DFT results

compound & space group & functional & refractive index at 589 nm with excitons \\
\hline
Sr2ZnSe2F2 & P-4m2 & G0W0+BSE & 2.236 \\